Calculations on Al₂Pt₄MnCr in P4/mmm, No. 123 with r²SCAN (remark: not the ground state) yield a lowest optical phonon at the zone centre (negative if imaginary) of 77.14 cm⁻¹.

With MACE-MPA-0 (machine-learned potential), we obtain for CdSbSe₂Cl in C2/m, No. 12 a lowest optical phonon at the zone centre (negative if imaginary) of 25.03 cm⁻¹.